- a-InGaZnO4 model prepared by cooling at 270 K/ps, O atom (bonded to 1 In, 1 Ga and 1 Zn; 3.12 Å from the defect) at interstitial H (charge -1; as a hydroxyl; nearest metals Zn at 2.4 Å, Zn at 2.5 Å, Ga at 2.5 Å, Zn at 2.9 Å and Zn at 3.1 Å): r²SCAN (remark: not checked against measurements; a learned potential made the glass; metals trap two of the electrons, and in HSE06 such forms are almost never as stable as charge +1; without the cell's charged background, about 0.2 eV higher per unit of positive charge; with the core hole its sign may differ) initial-state O 1s core-level shift (CLS) from the mean O binding energy in the defect-free film -0.26 eV, initial-state O 1s core-level shift (CLS) from the same atom's binding energy in the pristine structure 0.18 eV